Simulation summary

Formula  Space group  Method  Result
CsCo2F7  No. 26  r²SCAN+U  density 4.29 g/cm³; energy above competing phases 15 meV/atom
Ba(OH)Cl·2H2O  No. 129  r²SCAN+rVV10  density 3.30 g/cm³; energy above competing phases -15 meV/atom; cohesive energy 4.00 eV/atom